Compound; Case; Functional; Remark; Result
clean Ru(0001); "tricarbonyl(trimethylenemethane)ruthenium adsorbed on a full inhibitor layer of ethanethiol (bound by EtSH → C2H5S* + ½ H2; 6.3 per nm²), less one molecule per cell,, cell footprint 1.57 nm², gas pressure set to 10 Pa"; transition-state theory on r2SCAN+rVV10; "not checked against measurements; with estimated vibrations"; log10(θ) at adsorption-desorption equilibrium for the intact molecule, 250 °C, reactions ignored -9.5
Cu2O(100) with 5.6×10¹⁴ cm⁻² bridging OH (copper native oxide model); "bis(ethylcyclopentadienyl)ruthenium adsorbed on a full inhibitor layer of butanethiol (bound by BuSH + OH* → C4H9S* + H2O; 5.6 per nm²), less one molecule per cell,, cell footprint 1.43 nm², gas pressure set to 10 Pa"; transition-state theory on optB88-vdW//r2SCAN+rVV10; "not checked against measurements; with estimated vibrations"; log10(θ) at adsorption-desorption equilibrium for the intact molecule, 250 °C, reactions ignored -6.1
amorphous TiO2 film surface with an areal OH density of 4.1/nm²; "bis(ethylcyclopentadienyl)ruthenium adsorbed on a full inhibitor layer of butanethiol (bound by BuSH + OH* → C4H9S* + H2O; 2.7 per nm²), cell footprint 1.46 nm², gas pressure set to 10 Pa"; transition-state theory on rev-vdW-DF2//r2SCAN+rVV10; "not checked against measurements; one patch of a glass that a learned potential made; with estimated vibrations"; log10(θ) at adsorption-desorption equilibrium for the intact molecule, 250 °C, reactions ignored -7.4
β-Si3N4(0001) surface terminated with 6.0 Si-H and 6.0 NH groups per nm²; butanethiol adsorbed, cell footprint 1.50 nm², gas pressure set to 10 Pa; transition-state theory on HSE06-D3(BJ)//r2SCAN+rVV10; not checked against measurements; log10(θ) at adsorption-desorption equilibrium for the intact molecule, 250 °C, reactions ignored -6.9
amorphous HfO2 film surface with an areal OH density of 6.7/nm²; "bis(ethylcyclopentadienyl)ruthenium adsorbed on a full inhibitor layer of aniline (bound by aniline + OH* → C6H6N* + H2O; 4.2 per nm²), less one molecule per cell,, cell footprint 1.19 nm², gas pressure set to 10 Pa"; transition-state theory on optB88-vdW//r2SCAN+rVV10; "not checked against measurements; one patch of a glass that a learned potential made; with estimated vibrations"; log10(θ) at adsorption-desorption equilibrium for the intact molecule, 250 °C, reactions ignored -5.6
clean W(110); trimethylaluminium adsorbed, cell footprint 1.13 nm², gas pressure set to 10 Pa; transition-state theory on r2SCAN+rVV10; -; log10(θ) at adsorption-desorption equilibrium for the intact molecule, 250 °C, reactions ignored 0.0
bare TiN(100); "MoCl5 adsorbed on a full inhibitor layer of butanethiol (bound by BuSH → C4H9S* + ½ H2; 5.6 per nm²), 1.78 nm² cell, gas at 10 Pa"; transition-state theory on r2SCAN+rVV10; "not checked against measurements; the adsorbed precursor is ionized, so this holds only at about one per cell; the reference layer relaxed to a lower form; with estimated vibrations"; log10(θ) at adsorption-desorption equilibrium for the intact molecule, 400 °C, reactions ignored -6.2
amorphous Al2O3 with 7.2 OH per nm²; acetone adsorbed, 1.11 nm² cell, gas at 10 Pa; transition-state theory on optB88-vdW//r2SCAN+rVV10; "not checked against measurements; includes a surface proton's move; one patch of a glass that a learned potential made; the slab has a lower form"; log10(θ) at adsorption-desorption equilibrium for the intact molecule, 250 °C, reactions ignored -3.6
clean Cu(111); "bis(ethylcyclopentadienyl)ruthenium adsorbed on a full inhibitor layer of ethanol (bound by EtOH → C2H5O* + ½ H2; 4.7 per nm²), cell footprint 1.48 nm², gas pressure set to 10 Pa"; transition-state theory on r2SCAN+rVV10; "not checked against measurements; with estimated vibrations"; log10(θ) at adsorption-desorption equilibrium for the intact molecule, 250 °C, reactions ignored -9.6
SiOCH, modeled as methylated amorphous SiO2 with 2.8 Si-CH3 and 1.4 OH per nm²; tris(dimethylamino)silane adsorbed, cell footprint 1.45 nm², gas pressure set to 10 Pa; transition-state theory on HSE06-D3(BJ)//r2SCAN+rVV10; "not checked against measurements; one patch of a glass that a learned potential made; the slab may have a lower form"; log10(θ) at adsorption-desorption equilibrium for the intact molecule, 250 °C, reactions ignored -6.4
clean Mo(110); "bis(ethylcyclopentadienyl)ruthenium adsorbed on a full inhibitor layer of (dimethylamino)trimethylsilane (bound by SiMe3(NMe2) → SiC5H14N* + ½ H2; 2.0 per nm²), cell footprint 1.54 nm², gas pressure set to 10 Pa"; transition-state theory on optB88-vdW//r2SCAN+rVV10; "not checked against measurements; the adsorbed precursor has a lower state, perhaps behind a barrier; with estimated vibrations"; log10(θ) at adsorption-desorption equilibrium for the intact molecule, 250 °C, reactions ignored -6.1
clean Co(0001); H2 adsorbed, cell footprint 0.84 nm², gas pressure set to 10 Pa; transition-state theory on rev-vdW-DF2//r2SCAN+rVV10; this method missed its lab check on desorption; log10(θ) at adsorption-desorption equilibrium for the intact molecule, 250 °C, reactions ignored -6.9
amorphous MoO3 with an OH density of 4.1 nm⁻², as a model of native Mo oxide; MoO2Br2 adsorbed, cell footprint 1.46 nm², gas pressure set to 10 Pa; transition-state theory on rev-vdW-DF2//r2SCAN+rVV10; "not checked against measurements; one patch of a glass that a learned potential made"; log10(θ) at adsorption-desorption equilibrium for the intact molecule, 250 °C, reactions ignored -7.0